Simulation summary

Task: estimate the PBEsol result for RhCo4 (I4/m).
Answer: max. atomic spin moment ms 1.703 μ_B